{"formula": "FeK₂RuS₆", "sg": "R3m, no. 160", "xc": "r2SCAN", "density [g/cm³]": 3.209, "mean distance to the nearest neighbour [Å]": 2.443, "lattice constant a [Å]": 6.205, "lattice constant c [Å]": 19.91, "mean distance from Ru to its 6 nearest neighbours [Å]": 2.319, "mean distance from Fe to its 6 nearest neighbours [Å]": 2.237}
{"formula": "CaO₄Sb₂", "sg": "C2/m, no. 12", "case": "sheet, layer count 2", "xc": "r2SCAN+D3(BJ)", "cleavage energy [J/m2]": 0.35}